[HSE06 hybrid DFT] wurtzite GaN, As substituting for N complexed with Fe substituting for Ga (AsN–FeGa), charge -1, spin 2, about C1 symmetry, nucleus: Ga with 4 N at 1.90 to 1.96 Å, 3.27 Å from the atom with the most spin: nuclear quadrupole coupling constant (NQCC) of gallium-69 = -16.9 MHz, asymmetry parameter η = 0.29, net spin within the atom's Voronoi cell = 0.005 electrons, s-projected spin magnetization within the atom's PAW sphere = 0.002 electrons, p-projected spin magnetization within the atom's PAW sphere = 0.002 electrons, atomic d spin population ρd (PAW sphere) = 0.002 electrons